Calculated properties

Crystal & Space group & Case & Functional & Remark & Result \\
\hline
C-type Sc$_{2}$O$_{3}$ & - & Si interstitial defect & r2SCAN with HSE06 band edges & a lower state may be missing; a charge may not be stable; such peaks were too low in GaN & peak photon energy emitted if hole capture by the +1 charge state is radiative 3.47 eV \\
Ga3AlP4 & P-43m & interstitial W, an ordered alloy & r2SCAN with HSE06 band edges & a lower state may be missing; such peaks were too low in GaN & luminescence band maximum for radiative capture of an electron by the defect with charge +1 1.05 eV \\
α-Bi$_{2}$Te$_{3}$ & - & Pt substitutional on Bi & r2SCAN+rVV10 with HSE06 band edges & a charge may not be stable; such peaks were too low in GaN; this method missed its lab check on levels & peak photon energy emitted if hole capture by the 0 charge state is radiative 0.37 eV \\
InAl7N8 & Cm & Nb on Al's site, an ordered alloy, on the 4b site with 4 N neighbours at a mean 1.90 Å & r2SCAN with HSE06 band edges & such peaks were too low in GaN & peak photon energy emitted if hole capture by the +1 charge state is radiative 1.94 eV \\